Simulation summary

compound  symmetry  system  theory  remark  direct NMP electron capture cross section, 300 K, charge state +1 [cm²]
4H-SiC  P63mc  Ge on Si's site next to S on C's site, on the hexagonal site of C and the hexagonal site of Si, net spin 1 μB at charge +1 and 0 μB at charge 0  r2SCAN + one-dimensional multiphonon theory with HSE06 coupling  the pair isn't bound at some charges; near or past the s-wave limit, so it only shows fast capture; such values missed their lab check badly, and real capture can be far faster  3.1e-13